isolated V⁰–Bi⁰ atom pair, lowest electronic state found, relative to the separated-atom limit
functional: scalar-relativistic CCSD(T)
remark: not checked against measurements; lacks spin-orbit coupling, which matters here
E_int at R = 1 Å: 199.5 eV
E_int at R = 1.1 Å: 134.1 eV
E_int at R = 1.2 Å: 90.69 eV
E_int at R = 1.3 Å: 60.32 eV
E_int at R = 1.5 Å: 26.36 eV
E_int at R = 1.6 Å: 17.09 eV

the aqueous cleavage of the Si-O bond of Si(C2H5)(OH)2-OSiH3 (a cluster model of a low-k film or a silane's monolayer) by water, 3 further explicit waters, in pure water, associative path
functional: ωB97M-V/C-PCM//B3LYP-D4
remark: this method missed its lab check; the change with temperature is unreliable
log10 of the pseudo-first-order Eyring rate constant per bond in s⁻¹ at 80 °C in pure water: -6.0
log10 of the pseudo-first-order Eyring rate constant per bond in s⁻¹ at 160 °C in pure water: -4.4

amorphous HfO2 surface bearing 6.7 OH groups per nm², reaction O-H* + MoO2Cl2 → O-MoO2Cl* + HCl at a full inhibitor layer of acetylacetone (enol) (bound by Hacac + OH* → C5H7O2* + H2O; 3.3 per nm²), 1.19 nm² supercell
functional: optB88-vdW//r2SCAN+rVV10
remark: not checked against measurements; from a constrained structure, not a true saddle; one patch of a glass that a learned potential made
transition-state level, with the zero of energy at the separated reactants: 0.22 eV
E_a from the adsorbed state: 0.99 eV
inhibitor-induced shift in transition-state energy (inhibited minus uninhibited surface, each at its best site): 1.19 eV

methylated a-SiO2 representing SiOCH, with surface densities of 2.8 nm⁻² for Si-CH3 and 1.4 nm⁻² for OH, (3-aminopropyl)triethoxysilane adsorbed, 1.45 nm² supercell, gas pressure 10 Pa
functional: transition-state theory on r2SCAN+rVV10
remark: not checked against measurements; one patch of a glass that a learned potential made; the slab may have a lower form
log10 of the equilibrium fractional coverage by the intact molecule at 250 °C, ignoring reactions: -4.2

pseudomorphic Zn on V(100), 1 monolayer
functional: r2SCAN+rVV10
remark: the slab's magnetism may be an artefact
workfunction: 4.30 eV
shortest distance between the first layer and substrate V atoms: 2.64 Å
Bader charge per atom in the first layer: -0.35 e
unsigned Hirshfeld spin moment per atom in the outermost layer: 0.09 Bohr magnetons

SiH3SiHSiH3 adsorbed on Si-terminated ZrSi2(021) (axes c < a < b)
functional: RPBE//rev-vdW-DF2
remark: the same calculation in rev-vdW-DF2 missed its lab check
formation energy with SiH4(g) and H2(g) as reference states: -0.38 eV

clean W(100) surface, one impact of a neutral 15 eV He atom, 0° off-normal, 0 K slab, initial line of flight 1.18 Å from W in the top layer and 1.37 Å from W at z = 1.5 Å, depth z positive into the slab from the outermost host atom
functional: r2SCAN molecular dynamics
remark: one trajectory, not a mean
E_kin of the projectile at 264.1 fs: 0.92 eV

InAs (space group F-43m), coherent twin boundary on (111), a rotation twin, with 10×10²⁰ free electrons per cm³
functional: DFT-r2SCAN
remark: not checked against measurements
fault energy per unit area: 22.7 mJ/m²

H at the Ir(111)/bcc Ta(110) coincidence interface, area per solute 0.77 nm², surface cell ratio 6:5, relative rotation 19.5°, residual Ta strain 0.8% / -1.3%
functional: DFT-r2SCAN
remark: not checked against measurements; an idealized interface, with no sites tried inside the Ta; the conductor would break within itself first
energy to move a solute from an interstitial site in bulk Ir to the Ir fracture surface (negative if bound): -1.64 eV

wurtzite-structure Al0.67Sc0.33N containing 2.08 at.% magnesium and 2.08 at.% titanium relative to total cations, 0 GPa, Al30Sc16TiMgN48 quasirandom supercell, single configuration, one polar domain
functional: r2SCAN+rVV10
remark: not checked against measurements
piezoelectric constant e33: 2.64 C m⁻²
piezoelectric constant e31: -0.73 C m⁻²
piezoelectric constant e15: -0.23 C m⁻²
piezoelectric stress constant e31,f of a clamped thin film: -2.52 C m⁻²

cyclo[CH2CH2CH2CH2CH]* on Si-terminated TaSi2(10-12)
functional: RPBE//rev-vdW-DF2
remark: the same calculation in rev-vdW-DF2 missed its lab check
formation energy with CH4(g) and H2(g) as reference states: 4.69 eV

low-density a-InGaZnO4 model with ρ = 5.24 g·cm⁻³, O atom (bonded to 2 In, 1 Ga and 1 Zn at 1.89 to 2.21 Å), no defects, quench #1
functional: DFT-r2SCAN
remark: such values missed their lab check; a learned potential made the glass
electric quadrupole coupling constant C_Q of the O-17 nucleus: 2.17 MHz
EFG asymmetry parameter η: 0.89

loss of one Cl atom from adsorbed MoOCl4 to the Mo(321) surface, leaving MoOCl3* and Cl*, at a hydrogen precoverage of 10.8 atoms per nm², surface cell area 1.11 nm²
functional: harmonic transition-state theory on optB88-vdW//rev-vdW-DF2
remark: the same calculation in rev-vdW-DF2 missed its lab check on clean surfaces' barriers; may be too fast, as any rise to the separated fragments isn't counted
log10 of the reactive uptake coefficient at 300 °C, excluding site blocking by the layer: 0.0

t-phase Hf0.5Zr0.5O2 (space group P42/nmc) with 3.12 cation% Sc and 3.12 cation% Ta, zero external stress, random alloy modelled by one Hf15Zr15ScTaO64 SQS
functional: r2SCAN+rVV10
remark: not checked against measurements
shortest lattice parameter of the pseudocubic cell: 5.059 Å
intermediate-length cell edge in the pseudocubic setting: 5.060 Å
longest pseudocubic axis: 5.188 Å

cubic Al (space group Fm-3m), [100] tensile deformation with full transverse and shear relaxation
functional: DFT-r2SCAN
remark: past the first instability in r2SCAN
relative change in volume ΔV/V_0 under 20% tensile strain: 11.6 %
relative change in volume ΔV/V_0 under 22.5% tensile strain: 13.5 %
relative change in volume ΔV/V_0 under 25% tensile strain: 15.5 %
relative change in volume ΔV/V_0 under 27.5% tensile strain: 17.5 %
relative change in volume ΔV/V_0 under 30% tensile strain: 19.4 %
relative change in volume ΔV/V_0 under 32.5% tensile strain: 21.4 %

a shorted capacitor of polar (Pca21) HfO2 (001) between Hf(0001) electrodes, 8 cation planes thick, hcp Hf strained to fit the film, abrupt single-domain model, polarization counted from cubic fluorite
functional: PBEsol with a finer k-mesh on r2SCAN+rVV10 geometries
remark: the same calculation in HSE06 missed its lab check; the electrode is strained by up to 5.6%
n-type SBH (polarization away from the interface): 1.02 eV
electron Schottky barrier height with polarization pointing toward the interface: 1.45 eV
hole SBH at the interface on the tail side of the polarization vector: 3.39 eV
φ_Bp at the interface where P points from the film into the electrode: 2.97 eV

gaseous P2⁺, doublet, cation of: diphosphorus
functional: ωB97X-D3(BJ)
Hirshfeld net atomic charge on each phosphorus: 0.50 e
Hirshfeld spin density on each phosphorus atom: 0.50

isolated Rh adatom on Ir(110)
functional: RPBE
remark: the same calculation in r2SCAN+rVV10 missed its lab check on metal adatoms
adsorption energy referenced to the isolated gas-phase atom (negative if bound): -5.002 eV

Nb/1H-NbS2 monolayer with one upper-face S monovacancy (one Nb atom, no substrate), binding site reached from above, in-plane periodic sheet, 47 atoms per cell excluding the adatom
functional: rev-vdW-DF2
work function on the side with the atom: 5.61 eV

perovskite-type NdInO3, Pnma, cell relaxed at zero pressure, pseudocubic frame with a ≤ b ≤ c
functional: PBEsol on r2SCAN+rVV10 geometries
remark: not checked against measurements
mean Born effective charge Z*_aa of Nd: 3.59 e
average Born effective charge of Nd along the b axis: 4.17 e
avg. Nd Born effective charge (BEC, cc component): 4.17 e
mean Born effective charge Z*_aa of In: 3.34 e
average Born effective charge of In along the b axis: 3.36 e
avg. In Born effective charge (BEC, cc component): 3.36 e

amorphous Ga-Zn-O with Ga:Zn = 5:1, O atom (bonded to 2 Ga and 2 Zn at 1.90 to 2.12 Å), no defects, quench #1
functional: LAK on r2SCAN geometries
remark: such values missed their lab check; a learned potential made the glass
electric quadrupole coupling constant C_Q of the O-17 nucleus: 2.28 MHz

YAG (Y3Al5O12) (space group Ia-3d), point defect Hf_Al, site 16a, first coordination shell 6 × O, average site–O distance 1.92 Å
functional: DFT-r2SCAN
remark: this charge state isn't settled
d_min(Hf–O), q = -1: 2.02 Å
magnitude of the Hf displacement from its lattice site for defect charge -1: 0.17 Å

GaN(10-10), with one F on each top Ga and one H on each top N
functional: r2SCAN on r2SCAN+rVV10 geometries
high-frequency dielectric constant along the surface normal at the centre of a thin slab: 5.3

Ru(0001), with a quarter layer of O in hcp hollows (2×2), Al atom (bonded to 3 C, and to O of the surface) of intact adsorbed AlEt3, coverage 0.99 per nm²
functional: r2SCAN on r2SCAN+rVV10 geometries
Q_Bader of Al (ground state): 2.30 e
Q_Bader of Al (final state, incl. core-hole charge): 2.40 e
Bader electrons gained by the adsorbate upon core-hole creation (overestimates the charge transfer): 0.44

monoclinic InAl7N8 (space group Cm), point defect Er_Al, alloy with ordered site occupancy, 2a crystallographic site with 4 adjacent nitrogen atoms, 1.91 Å away on average
functional: r2SCAN with HSE06 band edges
remark: a further charge may be stable
highest stable charge state: 1 e
lower limit of the stable charge states: 0.00 e

amorphous In-Ga-Zn-O (In:Ga:Zn = 4:1:1), In atom (bonded to 6 O; 3.15 Å from the defect) at interstitial H (charge +1; as a hydroxyl; nearest metals In at 2.5 Å, In at 2.6 Å, In at 2.8 Å, Ga at 3.1 Å and In at 3.1 Å)
functional: DFT-r2SCAN
remark: such values missed their lab check, which had only other elements; a learned potential made the glass
¹¹⁵In NMR quadrupolar coupling parameter C_Q: -257 MHz
EFG asymmetry parameter η: 0.39

I atom loss from gas-phase CFI⁻ to give CF⁻
functional: ωB97M-V//ωB97X-D3(BJ)
remark: not checked against measurements
E_diss at 0 K: 2.98 eV

GaN (wurtzite), Y content 8.33% of cation sites, (0001) thin film under 0% biaxial strain, one quasirandom Ga44Y4N48 supercell
functional: r2SCAN+rVV10
remark: this method missed its lab check
ε_∞,⊥: 5.59
high-frequency dielectric constant parallel to the c axis: 5.73

bilayer of WSSe (S-W-Se from the bottom) on MoSSe (Se-Mo-S from the bottom) in AbA CaC stacking, stacking sequence read from the bottom up, capital letters denote anions, lattice-matched by strain
functional: HSE06 on r2SCAN+rVV10 geometries
remark: not checked against measurements
valence band edge E_v at the zone centre relative to the vacuum above the top surface: -4.984 eV
layer 1 contribution to the VBM (layers counted from the bottom): 44 %
layer 2 contribution to the VBM (layers counted from the bottom): 56 %
vacuum-aligned CBM at K (top-side vacuum reference): -3.587 eV
CBM weight on layer 1 from the bottom: 100 %
CBM weight on layer 2 from the bottom: 0.00 %

wurtzite Al0.67Sc0.33N with La on 16.7% of the cation sites, (0001) film at +2% biaxial strain, one quasi-random Al24Sc16La8N48 cell, single domain
functional: r2SCAN+rVV10
remark: not checked against measurements
piezoelectric constant e33: 2.46 C m⁻²
piezoelectric constant e31: -0.62 C m⁻²
piezoelectric constant e15: -0.35 C m⁻²
piezoelectric stress constant e31,f of a clamped thin film: -2.15 C m⁻²

gaseous AsCl2(NCO), name: dichloro(isocyanato)arsine
functional: r2SCAN-D4//ωB97X-D3(BJ)
remark: not checked against measurements; an electronic state is unsure
vertical electron affinity EA_v: 0.28 eV

Si(100)-(2×1), with one OH and one H on each dimer, and every OH on the same side of the row, surface O atom (bonded to 2 H and Si; donating an H bond to O; level with the adsorbate-free surface's top heavy atom) beside reacted HBr (split into Br (with no bond to the surface) and H (on O)), coverage 0.85 per nm²
functional: r2SCAN on r2SCAN+rVV10 geometries
remark: other products may be lower
Q_Bader of O (ground state): -1.46 e
Q_Bader of O (final state, incl. core-hole charge): -0.90 e